First-principles data

Calculations on KLa2CuTeS3 (space group Cmcm) with PBEsol yield an average volume per atom of 28 Å³/atom. With r²SCAN+rVV10, we obtain for RbCrSnSe4 (space group Pm, no. 6) a separation ΔE between the top valence band and the next lower band at the hole band edge of 0.06 eV, a minimum energy separation to the next conduction band for states near the CBM of 1.09 eV and a minimum splitting between the top two valence bands near the VBM of 0.00 eV. Calculations on ZrIrSn (space group Pnma, no. 62) (element: Sn) with a learned potential, harmonic, on a structure that the potential relaxed and DFT didn't yield a lowest Γ-point optical phonon frequency from a machine-learned potential (negative if imaginary) of 53 1/cm, a ML-potential frequency of the top Gamma-point phonon excluding the LO shift of 216 1/cm, a minimum phonon frequency over cell-doubling q-points with a machine-learned interatomic potential (negative values denote imaginary frequencies) of 27 1/cm, a wavenumber of the largest imaginary mode from a machine-learned force field (written as negative, 0 if absent) of 0 1/cm, a maximum phonon frequency (machine-learning potential) of 223 1/cm and an average phonon frequency from a machine-learning interatomic potential of 138 1/cm. Calculations on Zr3B4N (space group R-3m, no. 166) with r²SCAN yield an E_f of -1.3 eV/atom.